Crystal & Symmetry & Theory & Largest on-site spin moment [μ_B] \\
\hline
KRb3Ni2O4 & Amm2 & PBE+U & 1.536 \\